Q: What does LAK with a full core hole on r²SCAN geometries give for an O atom (neighbours Ga at 1.89 Å (which has 5 O), Zn at 2.11 Å (4 O), In at 2.18 Å (6 O), In at 2.20 Å (6 O)) in glassy InGaZnO4 (defect-free, melt-quenched sample 4, broadened by 1 eV, energy scale aligned to the experimental peak of ZnO) (remark: not checked against measurements; a learned potential made the glass)?
A: The maximum cross-section σ_max of the 1st of 2 O K-edge absorption peaks is 0.93 Mb and the O K-edge XAS peak cross-section (peak 2 of 2) is 0.74 Mb.

Task: estimate the r²SCAN with half a core hole result for an O atom (neighbours Ga at 1.88 Å (which has 4 O), Ga at 1.88 Å (4 O), Ga at 1.96 Å (5 O)) in glassy Ga2O3 (defect-free, melt-quenched sample 2, broadened by 1 eV, energy scale aligned to the experimental peak of ZnO) (remark: not checked against measurements; a learned potential made the glass).
Answer: maximum cross-section σ_max of the 1st of 3 O K-edge absorption peaks 1.11 Mb, O K-edge XAS peak cross-section (peak 2 of 3) 1.37 Mb and σ_peak (O K-edge XAS, peak 3 of 3) 0.37 Mb

Q: What does r²SCAN with half a core hole give for an O atom (neighbours In at 2.08 Å (which has 5 O), In at 2.13 Å (5 O), In at 2.38 Å (6 O), In at 2.64 Å (6 O); 3.89 Å from the defect) at an O vacancy (charge 0; the missing O was bonded to 4 In; nearest metals In at 1.8 Å, In at 2.2 Å, In at 2.9 Å, In at 3.0 Å and In at 3.1 Å) in amorphous In2O3 (1 eV broadening, energy scale calibrated to ZnO's measured peak) (remark: not checked against measurements; a learned potential made the glass; it may ionize in a larger cell; includes a lasting rearrangement of the glass)?
A: The maximum cross-section σ_max of the 1st of 4 O K-edge absorption peaks is 1.07 Mb, the O K-edge XAS peak cross-section (peak 2 of 4) is 0.83 Mb, the σ_peak (O K-edge XAS, peak 3 of 4) is 0.73 Mb and the cross section at the 4th of 4 maxima in the O K-edge XANES is 0.49 Mb.

Q: What does r²SCAN with half a core hole give for an O atom (neighbours Ga at 1.81 Å (which has 4 O), Ga at 1.99 Å (5 O), In at 2.10 Å (6 O)) in In-Ga-O in the amorphous phase (In:Ga at. ratio 3:1) (defect-free, melt-quenched sample 2, broadened by 1 eV, energy scale aligned to the experimental peak of ZnO) (remark: not checked against measurements; a learned potential made the glass)?
A: The maximum cross-section σ_max of the 1st of 3 O K-edge absorption peaks is 0.92 Mb, the O K-edge XAS peak cross-section (peak 2 of 3) is 0.88 Mb and the σ_peak (O K-edge XAS, peak 3 of 3) is 0.99 Mb.

Task: estimate the r²SCAN with a full core hole result for an O atom (neighbours Zn at 1.95 Å (which has 4 O), In at 2.04 Å (5 O), In at 2.10 Å (6 O)) in a-In–Ga–Zn–O with cation ratio In:Ga:Zn = 1:1:4 (defect-free, melt-quenched sample 2, broadened by 1 eV, energy scale aligned to the experimental peak of ZnO) (remark: not checked against measurements; a learned potential made the glass).
Answer: maximum cross-section σ_max of the 1st of 4 O K-edge absorption peaks 0.82 Mb, O K-edge XAS peak cross-section (peak 2 of 4) 0.73 Mb, σ_peak (O K-edge XAS, peak 3 of 4) 0.58 Mb and cross section at the 4th of 4 maxima in the O K-edge XANES 0.68 Mb

Task: estimate the r²SCAN with half a core hole result for an O atom (neighbours Zn at 2.02 Å (which has 5 O), In at 2.15 Å (6 O), In at 2.17 Å (6 O), In at 2.20 Å (5 O)) in amorphous In-Ga-Zn oxide (In:Ga:Zn = 4:1:1) (defect-free, quenched sample 4, rearranged to a lower form, 1 eV broadening, energy scale calibrated to ZnO's measured peak) (remark: not checked against measurements; a learned potential made the glass).
Answer: maximum cross-section σ_max of the 1st of 2 O K-edge absorption peaks 1.03 Mb and O K-edge XAS peak cross-section (peak 2 of 2) 1.09 Mb

Task: estimate the r²SCAN with a full core hole result for an O atom (neighbours Zn at 1.92 Å (which has 5 O), In at 2.07 Å (5 O), In at 2.10 Å (6 O)) in a-In–Ga–Zn–O with cation ratio In:Ga:Zn = 3:1:2 (defect-free, melt-quenched sample 1, broadened by 1 eV, energy scale aligned to the experimental peak of ZnO) (remark: not checked against measurements; a learned potential made the glass).
Answer: maximum cross-section σ_max of the 1st of 3 O K-edge absorption peaks 0.74 Mb, O K-edge XAS peak cross-section (peak 2 of 3) 0.86 Mb and σ_peak (O K-edge XAS, peak 3 of 3) 0.49 Mb

Q: What does r²SCAN with half a core hole give for an O atom (neighbours In at 2.03 Å (which has 4 O), In at 2.15 Å (5 O), In at 2.36 Å (6 O); 1.37 Å from the defect) at an O vacancy (charge +2; the missing O was bonded to 3 In; nearest metals In at 2.1 Å, In at 2.3 Å, In at 2.5 Å, In at 2.9 Å and In at 3.4 Å) in a-In–Ga–Zn–O with cation ratio In:Ga:Zn = 10:1:1 (spectral broadening 1 eV, measured ZnO peak used as the energy calibration standard) (remark: not checked against measurements; a learned potential made the glass)?
A: The maximum cross-section σ_max of the 1st of 2 O K-edge absorption peaks is 1.21 Mb and the O K-edge XAS peak cross-section (peak 2 of 2) is 0.50 Mb.

Q: What does r²SCAN with a full core hole give for an O atom (of a hydroxyl; neighbours Zn at 2.02 Å (which has 4 O), Zn at 2.05 Å (4 O), In at 2.30 Å (6 O); H at 0.993 Å; 0.99 Å from the defect) at interstitial H (charge +1; as a hydroxyl; nearest metals Zn at 2.3 Å, Zn at 2.4 Å, In at 2.7 Å, In at 2.8 Å and Ga at 2.9 Å) in a-In–Ga–Zn–O with cation ratio In:Ga:Zn = 4:2:3 (spectral broadening 1 eV, measured ZnO peak used as the energy calibration standard) (remark: not checked against measurements; a learned potential made the glass; the structure isn't a minimum in HSE06; includes a lasting rearrangement of the glass)?
A: The O K-edge XAS cross section at the maximum of the sole peak is 1.18 Mb.

Q: What does r²SCAN with a full core hole give for an O atom (neighbours Ga at 1.86 Å (which has 5 O), Zn at 1.87 Å (4 O), In at 2.05 Å (5 O); 2.51 Å from the defect) at an O vacancy (charge +2; the missing O was bonded to 2 In and 2 Zn; nearest metals Zn at 2.2 Å, Zn at 2.4 Å, In at 2.5 Å, In at 2.7 Å and Ga at 2.9 Å) in a-In–Ga–Zn–O with cation ratio In:Ga:Zn = 2:1:1 (spectral broadening 1 eV, measured ZnO peak used as the energy calibration standard) (remark: not checked against measurements; a learned potential made the glass; includes a lasting rearrangement of the glass)?
A: The maximum cross-section σ_max of the 1st of 5 O K-edge absorption peaks is 0.82 Mb, the O K-edge XAS peak cross-section (peak 2 of 5) is 0.86 Mb, the σ_peak (O K-edge XAS, peak 3 of 5) is 0.56 Mb, the cross section at the 4th of 5 maxima in the O K-edge XANES is 0.59 Mb and the cross section at the 5th of 5 maxima in the O K-edge XANES is 0.54 Mb.

Task: estimate the r²SCAN with a full core hole result for an O atom (neighbours Zn at 1.94 Å (which has 4 O), Zn at 2.01 Å (4 O), Zn at 2.03 Å (4 O), In at 2.06 Å (5 O)) in amorphous In-Zn oxide (In:Zn = 1:3) (defect-free, quenched sample 3, rearranged to a lower form, 1 eV broadening, energy scale calibrated to ZnO's measured peak) (remark: not checked against measurements; a learned potential made the glass).
Answer: maximum cross-section σ_max of the 1st of 4 O K-edge absorption peaks 0.76 Mb, O K-edge XAS peak cross-section (peak 2 of 4) 0.93 Mb, σ_peak (O K-edge XAS, peak 3 of 4) 0.49 Mb and cross section at the 4th of 4 maxima in the O K-edge XANES 0.48 Mb

Task: estimate the r²SCAN with half a core hole result for an O atom (of a hydroxyl; neighbours Ga at 1.87 Å (which has 4 O), In at 2.13 Å (5 O); H at 1.001 Å; 1.0 Å from the defect) at interstitial H (charge +1; as a hydroxyl; nearest metals In at 2.5 Å, Ga at 2.5 Å, In at 2.6 Å, Ga at 3.0 Å and Ga at 3.0 Å) in a-In–Ga–Zn–O with cation ratio In:Ga:Zn = 1:2:1 (spectral broadening 1 eV, measured ZnO peak used as the energy calibration standard) (remark: not checked against measurements; a learned potential made the glass; includes a lasting rearrangement of the glass).
Answer: maximum cross-section σ_max of the 1st of 3 O K-edge absorption peaks 1.25 Mb, O K-edge XAS peak cross-section (peak 2 of 3) 1.24 Mb and σ_peak (O K-edge XAS, peak 3 of 3) 0.45 Mb